Simulation summary

Calculations on TiGe3O8 (Cmmm) with r2SCAN yield an incompressibility of 247 GPa.
Calculations on CoZn₃ (I4/mmm, no. 139) with r2SCAN yield an incompressibility of 131 GPa.
With r2SCAN+U, we obtain for HfV2O7 (Pa-3) an incompressibility of 78 GPa.
With r2SCAN+rVV10, we obtain for MgGe2B12 (Pnma) an incompressibility of 167 GPa.
With r2SCAN, we obtain for CdV4O11 (Cmcm) an incompressibility of 40 GPa.
With r2SCAN+U, we obtain for Li2SnMoO6 (R3) an incompressibility of 135 GPa.
Calculations on Ti₃Pt₂AuO (Fd-3m, no. 227) with PBEsol yield an incompressibility of 211 GPa.
With r2SCAN, we obtain for Sm₂Al₃O₆N (P-42₁m, no. 113) an incompressibility of 140 GPa.
Calculations on Sr₄Ni₃H₁₂ (Im-3m, no. 229) with r2SCAN yield an incompressibility of 67 GPa.
Calculations on W2Re2C (P-3m1) with r2SCAN yield an incompressibility of 349 GPa.
Calculations on BeWO₄ (beryllium tungstate) (P-43m, no. 215) with r2SCAN+U yield an incompressibility of 171 GPa.
Calculations on Zr₄CN₃ (I4/mmm, no. 139) with PBEsol yield an incompressibility of 261 GPa.
With r2SCAN, we obtain for Ti₂NbB₆ (P6/mmm, no. 191) an incompressibility of 274 GPa.
Calculations on CdBi₂ (P2₁/c, no. 14) with r2SCAN+rVV10 yield an incompressibility of 47 GPa.
With r2SCAN+rVV10, we obtain for NaZn₂Cr₂O₁₀H₃ (C2/m, no. 12) an incompressibility of 73 GPa.
Calculations on MnNiSn (F-43m, no. 216) with r2SCAN yield an incompressibility of 102 GPa.
With r2SCAN+U, we obtain for BaFe₂O₄ (barium monoferrite) (Cmc2₁, no. 36) an incompressibility of 73 GPa.
With r2SCAN, we obtain for LaAg₃Zn₂ (P6/mmm, no. 191) an incompressibility of 84 GPa.
Calculations on Rb₂UWSb₂O₁₂ (C2/m, no. 12) with r2SCAN yield an incompressibility of 106 GPa.
Calculations on TiVO4 (Pc) with r2SCAN+U yield an incompressibility of 210 GPa.
Experiment gives ZrN (Fm-3m) a bulk modulus of 248 GPa. Calculations on ZrN (zirconium nitride) (P6₃/mmc, no. 194) with r2SCAN+rVV10 yield an incompressibility of 265 GPa.
With r2SCAN, we obtain for NaBaMgGeN₃ (C2/m, no. 12) an incompressibility of 93 GPa.
Calculations on Cs₃YBiSb (Pmmm, no. 47) with r2SCAN yield an incompressibility of 11 GPa.
Calculations on BeV₂O₆ (C2, no. 5) with r2SCAN+U yield an incompressibility of 19 GPa.